We ran rev-vdW-DF2//r²SCAN+rVV10 on the reaction HfCp(NMe2)3 → C11H22HfN3* + H* (by C-H scission; HfCp(NMe2)3 = (cyclopentadienyl)tris(dimethylamido)hafnium) at a full inhibitor layer of pyridine (bound by pyridine → C5H4N* + ½ H2; 4.7 per nm²) on bare Cu(111) (1.48 nm² cell) (remark: not checked against measurements; a product has no bond to the surface, and might desorb; the inhibitors move aside, over an unknown barrier) and found that its reaction energy (from the separated reactants to the adsorbed products) is 0.97 eV.
We ran LAK on r²SCAN geometries on a Zn atom (bonded to 5 O; 3.31 Å from the defect) at interstitial H (charge -1; as a hydroxyl; nearest metals Zn at 2.4 Å, Zn at 2.5 Å, Ga at 2.8 Å, Ga at 2.9 Å and Zn at 2.9 Å) in amorphous In-Ga-Zn oxide (In:Ga:Zn = 1:3:6) (remark: such values missed their lab check; a learned potential made the glass; it may ionize in a larger cell; metals trap two of the electrons, and in HSE06 such forms are almost never as stable as charge +1) and found that its quadrupole coupling C_Q of ⁶⁷Zn is -16.6 MHz.
When the (F(i)–V(Si)) defect complex in 4H-SiC (space group P63mc, hexagonal) (4H polytype, charge -2, spin 1/2, on the quasi-cubic site of Si, about Cs symmetry, nucleus: C with 3 Si at 1.77 Å, 3.55 Å from the atom with the most spin, mean of 2 alike) is calculated with DD-PBE0 on HSE06 geometries, the isotropic ¹³C hyperfine coupling a is 9.48 MHz, the axial ¹³C hyperfine coupling b (A∥ = a + 2b) is 6.43 MHz and the net spin on the atom (in its Voronoi cell) is 0.065 electrons.
We ran transition-state theory on ωB97M-V//r²SCAN+rVV10 on the reaction O-[C3H9Si]* + MoO2Cl2 → O-MoOCl2(O[C3H9Si])* at a full inhibitor layer of (dimethylamino)trimethylsilane (bound by SiMe3(NMe2) + H* → SiC3H9* + C2H7N; 0.7 per nm²) on model SiOCH: methylated a-SiO2, 2.8 Si-CH3 nm⁻², 1.4 OH nm⁻² (surface cell area 1.45 nm², p = 10 Pa) (remark: not checked against measurements; one patch of a glass that a learned potential made; the slab may have a lower form; with estimated vibrations) and found that its log10 of the rate constant of the reaction from the adsorbed state in s⁻¹ (400 °C) is -0.5.
When gaseous SeCl(NH2)⁺ (doublet, cation of: amidochloroselenium) is calculated with ωB97X-D3(BJ), the zero-point energy is 0.724 eV, the lowest harmonic wavenumber is 174 cm-1 and the highest harmonic wavenumber is 3659 cm-1.
When Ge(As) in GaAs (in the q = -1 charge state) is calculated with HSE06, the on-site force constant of Ge (in any direction) is 12.8 eV/Å².
We ran optB88-vdW//rev-vdW-DF2 on the reaction MoCl4* + H* → MoCl3* + HCl* on Mo(110) (remark: this method puts whole depositions too far uphill) and found that its reaction energy (each species adsorbed separately) is 2.70 eV.
We ran HSE06-D3(BJ)//r²SCAN+rVV10 with a ωB97M-V cluster correction on the etch step (*Ge)SiF3 + HF(g) → *GeH + SiF4(g) (HF breaking the last Si-Ge back bond; once the site has reacted with 2 F2; Ge in place of two of the site's Si neighbours) on Si(100)-(2×1), with one F on each dimer atom (1.18 nm² cell) (remark: r2SCAN+rVV10 missed its lab check on barriers; a barrierless path may exist; a higher saddle may lie on the way; a lower path may exist; other bonds change too; the saddle covers only a later part of the step) and found that its activation barrier (from the start of the path) is 1.17 eV and its transition-state energy (relative to the separated reactants) is 0.62 eV.
When an individual Al atom on the (0001) surface of Ti is calculated with transition-state theory on RPBE with PBEsol's prefactor (remark: the same calculation in r2SCAN+rVV10 missed its lab check on barriers; only a scale, as the barrier is under 3 kT), the rate per path of hopping in the easiest direction (100 °C) is 2.8e+11 s⁻¹, the rate per path of hopping in the easiest direction (250 °C) is 6.1e+11 s⁻¹ and the rate per path of hopping in the easiest direction (400 °C) is 9.5e+11 s⁻¹.
We ran r²SCAN + Boltzmann transport with a constant relaxation time on Pd3S (space group Cmcm, orthorhombic) (r2SCAN-optimized geometry with lattice parameters b < c < a) (remark: this method missed its lab check on Hall coefficients for a constant mean free path; the mean Hall coefficient's sign depends on the scattering that is assumed; so anisotropic that a polycrystal's value can lie far from the mean) and found that its ordinary weak-field Hall coefficient at 295 K (negative if electron-like) (field along a) is -12.7 ×10⁻¹⁰ m³/C, its ordinary weak-field Hall coefficient at 295 K (negative if electron-like) (field along b) is -0.153 ×10⁻¹⁰ m³/C, its ordinary weak-field Hall coefficient at 295 K (negative if electron-like) (field along c) is -0.934 ×10⁻¹⁰ m³/C and its ordinary weak-field Hall coefficient at 295 K (negative if electron-like) (averaged over directions) is -4.59 ×10⁻¹⁰ m³/C.
When the aqueous cleavage of the Si-O bond of Si(CH2NH2)(OH)2-OSiH3 (a cluster model of a low-k film or a silane's monolayer) by F⁻ (3 further explicit waters, etchant at 1 mol/L, an alternative to the lowest path found, associative path) is calculated with LC-ωPBE-D3(BJ)/SMD//B3LYP-D4 (remark: this method missed its lab check), the Gibbs energy barrier at 25 °C (largest rise from the reactants or any minimum reached first) is 48.4 kJ/mol.
When the gas-phase dissociative electron attachment e⁻ + SiI(OMe) → Si(OMe)⁻ + I is calculated with PBE0-D3(BJ)//ωB97X-D3(BJ) (remark: not checked against measurements), the thermochemical threshold energy at 0 K is 2.62 eV.
We ran r²SCAN ΔSCF on the (N(O)–F(O)) defect complex in sinoite (Si2N2O) (charge 0, atom: Si with 4 N at 1.62 to 1.79 Å, 1.6 Å from the defect) (remark: such values missed their lab check; the frozen core may make Si's shifts 10 to 20% too large) and found that its core-level Si 2p binding-energy shift (relative to the perfect crystal) is -1.24 eV, its initial-state part of the Si 2p shift (relative to the perfect crystal) is -1.09 eV and its final-state (screening) part of the Si 2p shift (relative to the perfect crystal) is -0.15 eV.
When H absorbed interstitially just under the Si-terminated (111) surface of TiSi2 (C54) (axes a < b < c, 1.5 H atoms/nm², most stable site up to 2.15 Å deep) is calculated with rev-vdW-DF2 (remark: the clean surface is partly reconstructed), the largest displacement of a host atom is 0.54 Å and the strain energy of the host lattice is 0.41 eV.
When solid Zn2(S2CNEt2)4 (crystalline molecular solid, P21/c symmetry, primitive-cell Z = 2) is calculated with PBE0-D4//rev-vdW-DF2 (remark: the same calculation in rev-vdW-DF2 missed its lab check on differences between like compounds; melting and decomposition are ignored; this method overstates metal-organics' vapor pressures, on average over tenfold), the log10 of the vapor pressure in Pa (25 °C) is -6.7, the log10 of the vapor pressure in Pa (175 °C) is 1.7, the log10 of the vapor pressure in Pa (225 °C) is 3.3, the log10 of the vapor pressure in Pa (275 °C) is 4.6 and the sublimation temperature at a vapor pressure of 1 Torr is 461 K.
We ran r²SCAN with HSE06 band edges on interstitial Pd in HfO2 (space group Pca21) (in the growth that favours it most, with chemical potentials relative to the elements of 0 eV for Pd) (remark: a lower state may be missing; not checked against measurements) and found that its formation energy with Fermi level at valence band top (charge -3) is 20.31 eV, its formation energy with Fermi level at valence band top (charge -4) is 25.81 eV and its formation energy with Fermi level in mid gap is 5.56 eV.